DFT-r2SCAN predicts that an O atom (bonded to 2 In, 1 Ga and 1 Zn at 1.89 to 2.33 Å) in a-InGaZnO4 model prepared by cooling at 270 K/ps (melt-quench model no. 4, without defects) (remark: such values missed their lab check; a learned potential made the glass) has a C_Q(¹⁷O) of 3.15 MHz and a quadrupolar asymmetry of 0.14.